First-principles data

## neodymium rhodium antimonide (NdRh6Sb4) (space group P-6m2, no. 187)
r2SCAN+rVV10 results
K0: 172 GPa

## ordered PbZr0.5Ti0.5O3 (space group Fm-3m, no. 225)
r2SCAN with the gap of HSE06, with independent particles results
extinction coefficient κ of the film at a wavelength of 532 nm: 0.00
index of refraction of the film at 532 nm: 2.65

## orthorhombic chromium vanadate
HSE results
remark: without scattering by spins
lattice contribution to the a-axis thermal conductivity at room temperature (HSE06 + BTE): 29.96 W m-1 K-1
HSE06-BTE κl ∥ b at room temperature: 26.73 W m-1 K-1
phonon thermal conductivity along c at room temperature from Boltzmann transport calculations with the HSE06 hybrid functional: 28.37 W m-1 K-1
average isotopically pure lattice thermal conductivity at room temperature (BTE, HSE06): 28.50 W m-1 K-1
phonon thermal conductivity in the direction of highest conductivity at room temperature from HSE06 Boltzmann transport calculations: 29.96 W m-1 K-1

## Ga2SnTe (space group I-42d)
r2SCAN+rVV10 results
formation enthalpy: -0.17 eV atom⁻¹